First-principles data

monoclinic HfO2 (P21/c, no. 14), sulfur–scandium defect pair (S_O–Sc_Hf), lowest-energy structure taken separately for each charge by DD-r2SCAN (remark: not checked against measurements) => minimum principal component of the elastic dipole tensor, charge state -1, Fermi level at the valence band maximum (positive for expansion) -2.0 eV, elastic dipole tensor, middle principal component, q = -1, EF at VBM, positive if the defect expands the lattice 11.5 eV, largest elastic dipole eigenvalue at charge -1, Fermi energy at the valence-band maximum (positive if the lattice expands) 22.3 eV